DFT results

Calculations on orthorhombic RaLa2Cr2TiO9 in Cmmm with r2SCAN+U yield a c-axis electron effective mass of 1.2 m₀. With r2SCAN+rVV10, we obtain for NaAgSn2Br6 in R3 an electron effective mass in the ab plane of 0.98 m₀ and a c-axis electron effective mass of 0.82 m₀.